ZrTa5Mo6 (Immm), (001) surface, 20.4 Å film by EAM (force field) -> surface energy per unit area 2.21 J/m²
AuSb₂Sn (No. 122) by DFT-PBEsol -> N(E) within ~0.4 eV of EF 0.440 states/eV per atom
Ga₂PdSc₃(101) slab (No. 123), 9.4 Å thick by DFT-HSE06 (remark: doubtful: it includes the strain energy of another functional's geometry) -> surface energy per unit area 1.55 J/m²
B₂Cd₃O₆ (No. 2), neutral boron vacancy (site 1 of 2), supercell of 44 atoms by DFT-HSE06 -> calculated maximum bandgap in the neighbourhood of the Fermi energy 2.462 eV, calculated gap between the highest occupied and lowest unoccupied levels 2.462 eV, net magnetic moment of the simulation cell (spin only) 1 μB, maximum site-projected spin moment 0.336 μB
AgCu₈Se₆ (No. 148), tellurium-for-selenium substitution, 1 out of 12 by vdW-DF2 (remark: doubtful: it includes the strain energy of another functional's geometry) -> ΔE_sub 0.14 eV
AsClNbO₅Rb(100) slab (No. 129), 6.7 Å thick by DFT-r2SCAN -> conduction band minimum below the vacuum level 3.33 eV
CaPtSb (No. 62), silicon-for-antimony substitution, 1 out of 8 by DFT-HSE06 -> N(E) within ~0.4 eV of EF 0.308 states/eV per atom
As₄Cu₂Fe₂Sr₃ (No. 164) by DFT-r2SCAN -> lattice parameter a 4.162 Å, unit cell dimension c 16.06 Å